Simulation summary

DFT (LDA) gives Sn3PO4F3 (R3) (+0.5% biaxial strain in the (0001) plane) a harmonic average of the effective mass of holes over crystal directions of 2.561 m0, an E(ε) − E(0) of 0.098 meV per atom and an average of the two in-plane principal stresses (tension taken as positive) of 0.203 GPa.
rSCAN predicts that Ru2CoAgAl4 (R-3m, #166) has an average volume per atom of 13 Å^3/atom.
DFT-PBEsol gives a 2D slab of Ga a workfunction of 4.1 eV.
DFT-PBEsol predicts that Cs2AgSbCl6 double perovskite (strained +1.8% in shear between [110] and [001]) has an E(ε) − E(0) of 0.271 meV per atom and a tangential stress of 0.160 GPa.
DFT-PBE predicts that Zr2NbN3 (Immm, #71) (biaxially strained by +2.4% in the (001) plane) has a largest Nb–ligand distance in the first coordination shell of 2.320 Å and a lattice strain perpendicular to the (001) planes of -1.820 %.
WC gives Fe4Co3Ni (P4/mmm, #123) (uniaxially strained by +0.5% along [110]) a net spin moment of 2.1 Bohr magnetons per atom.
DFT-r2SCAN predicts that HfZrTiTe6 (P3m1, #156) (remark: doubtful: it includes the strain energy of another functional's geometry) has an E_f of -0.9 eV/atom.
DFT-r2SCAN predicts that ordered AlP0.875As0.125 (Cm, #8) has a calculated band gap of 1.8 eV.
DFT-PBEsol predicts that Fe2Pt3Ni3 (Pmm2, #25) has a largest Pt–ligand distance in the first coordination shell of 2.777 Å.
PET-OMAD-S (machine-learned potential) gives LiCd2Al2 (P4/nmm, #129) a lowest optical phonon frequency at Γ (imaginary shown as negative) of 36.09 1/cm.
DFT (LDA) gives VFe2Al (Fm-3m, #225) a lowest optical phonon frequency at Γ (imaginary shown as negative) of 244.4 1/cm.
DFT-r2SCAN gives In2AlP2As (P3m1, #156) (biaxially strained by -3% in the (0001) plane) an average electron effective mass of 0.11 m0.
MS2 gives ordered Na0.5Li0.5Cl0.5Br0.5 (R3m, #160) (remark: doubtful: it includes the strain energy of another functional's geometry) an E_f of -1.8 eV/atom.
DFT-PBE predicts that RbCuTiN2 (P-4m2, #115) (ε = +3% along [100], all other strain components zero) has a harmonic average of the effective mass of holes over crystal directions of 1.215 m0.
LAK predicts that SnWSe5 (I4mm) (remark: doubtful: it includes the strain energy of another functional's geometry) has an E_f of 0.2 eV/atom.
MACE-MPA-0 (machine-learned potential) gives Ba3PbTa2O9 (P6_3/mmc, #194) an E_f of -2.8 eV/atom.